First-principles data

LDA predicts that Ag in R-3m has an electronic DOS in a window of about ±0.2 eV centered on the Fermi energy of 0.285 states/eV per atom and a ⟨v$_{F}$⟩ of 12.86 10⁵ m/s.
PBEsol gives Co3Pt2Pd in P4/mmm (-1.6% uniaxial strain along [110]) an electronic DOS in a window of about ±0.2 eV centered on the Fermi energy of 1.117 states/eV per atom, a spin polarization near the Fermi level of -67.32 %, a max. atomic spin moment m$_{s}$ of 1.846 Bohr magnetons and a σ$_{uniaxial}$ (tensile > 0) of -3.380 GPa.